Calculated properties

Crystal & Space group & System & Functional & Magnetization M [μ_B/atom] \\
\hline
rutile NiF$_2$ & P4$_2$/mnm, no. 136 & biaxially strained by -0.8% in the (001) plane & PBE & 0.00 \\